First-principles data

DFT (LDA) gives C10H8BrNO2S (space group P-1, no. 2) (remark: doubtful: it includes the strain energy of another functional's geometry) a formation energy from the elements of -0.11 eV atom⁻¹. DFT-PBEsol predicts that ErAuAg4 (space group F-43m, no. 216) (remark: not the ground state) has a formation energy from the elements of -0.23 eV atom⁻¹.